Calculated properties

formula, method, h_Al above the clean-surface top atomic plane [Å], off-site displacement of Al [Å], distance from the aluminum atom to its nearest silicon neighbor [Å], distance from the aluminum atom to its nearest molybdenum neighbor [Å], Bader charge of the aluminum atom [e], largest shift in a host atom's position [Å]
Al in place of one Si atom 0.6 Å below the Si-terminated hexagonal MoSi2(10-11) surface, rev-vdW-DF2, -0.43, 0.15, 2.58, 2.68, 1.07, 0.06